Simulation summary

Calculations on W4Nb2TaNi (C2/m, monoclinic) (biaxial ε∥ = -1%, (001) plane) with DFT (r2SCAN) yield a longest Ta bond length in the first coordination shell of 2.769 Å and a relative change in the (001) interplanar spacing of 0.962 %.

With HSE06+D3, we obtain for C16H11BrO (P21/c) (at 3 GPa) a calculated Eg^dir of 2.498 eV and a directionally averaged hole effective mass (harmonic mean) of 2.537 m_e.